Simulation summary

PBEsol run on orthorhombic FeV [Cmmm, #65] finished: calculated bandgap = 0.00 eV
PBE+D3 run on cubic Sr₃SbCl₃ [Pm3̄m, #221] finished: calculated bandgap = 1.56 eV
PBE run on trigonal CrMo₂ [P3̄m1, #164] finished: calculated bandgap = 0.00 eV
WC run on cubic Ga₅Ca [F4̄3m, #216] finished: calculated bandgap = 0.00 eV